Ca4Pd3PtZn2 [C2] / PBEsol / min. optical phonon freq. at Γ (imag. as negative) 72.25 cm^-1
ordered Sc0.4Al0.4Ga0.2N [R-3m] / PBEsol0 / min. optical phonon freq. at Γ (imag. as negative) 123.8 cm^-1